{"formula": "Pm4O5Se", "sg": "P-3m1", "xc": "DFT-r2SCAN", "remark": "4f moments left out", "net moment [μB per atom]": 0.00}
{"formula": "CsSc12Hf8B4S18", "sg": "Pmm2", "xc": "DFT-PBEsol", "net moment [μB per atom]": 0.00}
{"formula": "SrMn4(PO4)6", "sg": "P21", "xc": "r2SCAN+U", "energy of formation [eV per atom]": -2.30}
{"formula": "MgCd2Te3", "sg": "Imm2", "xc": "DFT-HSE06", "volume [Å³ per atom]": 34.8}